At the RPBE level, the (0 1 0) face of Co3Si (cobalt silicide) (Cmmm) (remark: on (010), next to Co) shows a dissociative adsorption barrier of gas-phase N2 (RPBE) of 1.87 eV, an activation barrier Ea for N2(ads) dissociation calculated with the RPBE functional of 2.11 eV and a RPBE transition-state energy for N2 dissociation of 1.87 eV.

At the RPBE level, the (201) surface of Sc2Ni2In (P4/mbm) (remark: on (201), next to Ni and Sc) shows a dissociative adsorption barrier of gas-phase N2 (RPBE) of 0.74 eV, an activation barrier Ea for N2(ads) dissociation calculated with the RPBE functional of 0.89 eV, a RPBE transition-state energy for N2 dissociation of 0.66 eV and a final-state energy EFS for N2 dissociation (adjacent fragments, RPBE) of -0.80 eV.

At the RPBE level, the (1 1 0) face of Ru2ZrAl intermetallic (Fm-3m) (remark: on (110), next to Ru and Zr) shows a dissociative adsorption barrier of gas-phase N2 (RPBE) of 1.06 eV, an activation barrier Ea for N2(ads) dissociation calculated with the RPBE functional of 1.86 eV and a RPBE transition-state energy for N2 dissociation of 1.06 eV.